Simulation summary

Q: What does DFT-r2SCAN give for tetragonal La5AgZn4(100) in #123 (top layer AgZn (out of AgZn4), then 5 La and, on the other side, top layer 3 Zn (out of AgZn4), then 5 La)?
A: The mean surface energy is 1.08 J/m² and the mean tensile surface stress averaged over directions is 0.4 N/m.

Q: What does DFT-HSE06 give for H migration by the interstitial mechanism in ZrSiO4 in I41/amd (zircon-type, charge +1)?
A: The migration barrier (along [0 0 1]) is 0.39 eV.

Task: estimate the r²SCAN with HSE06 band edges result for a Li-for-Ca substitution in monoclinic Ca4GeN4 in #14 (atomic position 4e: 0.42, 0.24, 0.46).
Answer: zero phonon line (electron capture at charge 0) 1.78 eV, relaxation energy (electron capture at charge 0) 0.59 eV, mean phonon energy (electron capture at charge 0) 49 meV, lower bound on the Huang Rhys factor (electron capture at charge 0) 12.2, classical barrier to nonradiative capture (electron capture at charge 0) 0.59 eV and emission peak if radiative (electron capture at charge 0) 1.19 eV

Q: What does r²SCAN with HSE06 band edges give for a Pt antisite on the Ta site in orthorhombic Ta2Pt3Se8 in #55 (at the defect's most favorable μ limit)?
A: The formation energy with Fermi level in mid gap is 2.35 eV.

Q: What does r²SCAN+rVV10 with HSE06 band edges give for a missing N atom in monoclinic C16H8F4N2S2 in #14?
A: The unpaired electrons (charge +1) is 0.00, the unpaired electrons (charge 0) is 1 and the unpaired electrons (charge -1) is 0.00.

Task: estimate the r²SCAN+rVV10 result for alpha-SnS in Pnma.
Answer: nearest neighbours (Sn–S) 2.64 Å

Q: What does r²SCAN+rVV10 give for monoclinic SrYScTe4(001) in #10 (top layer a half-occupied layer of Sr, then 2 Te)?
A: The surface energy is 0.6 J/m2.

Q: What does r²SCAN+rVV10 give for rhombohedral Ba3Al3P5(01-12) in #167 (top layer Al, then P and Ba, from the bulk band edges)?
A: The ionization energy is 4.2 eV.